DFT results

monoclinic HfO2 in P21/c, Mo on Hf's site, charge -1, spin 3/2, about C1 symmetry, nucleus: O with 3 Hf at 2.12 to 2.24 Å and 1 Mo at 2.23 Å, 2.23 Å from the atom with the most spin; DD-PBE0 on HSE06 geometries; isotropic ¹⁷O hyperfine coupling a -3.89 MHz; axial ¹⁷O hyperfine coupling b (A∥ = a + 2b) 1.28 MHz; quadrupole coupling eQVzz/h of ¹⁷O -0.73 MHz; net spin on the atom (in its Voronoi cell) 0.061 electrons
α-aluminum oxide in R-3c, As(Al), charge +1, spin 1/2, about C3 symmetry, nucleus: O with 4 Al at 1.86 to 1.98 Å, 4.17 Å from the atom with the most spin, mean of 3 alike; r2SCAN on HSE06 geometries (remark: this charge is never the stable one; in a test radical the isotropic part was over 25% off the all-electron value); isotropic ¹⁷O hyperfine coupling a -4.98 MHz; axial ¹⁷O hyperfine coupling b (A∥ = a + 2b) -1.18 MHz
quartz (silica) in P3221, C(Si)-As(Si) pair, charge 0, spin 1/2, about C1 symmetry, nucleus: O with 1 C at 1.38 Å and 1 As at 1.90 Å, 1.9 Å from the atom with the most spin; r2SCAN on HSE06 geometries (remark: this charge is never the stable one; in a test radical the isotropic part was over 25% off the all-electron value); isotropic ¹⁷O hyperfine coupling a -107 MHz; axial ¹⁷O hyperfine coupling b (A∥ = a + 2b) -49.5 MHz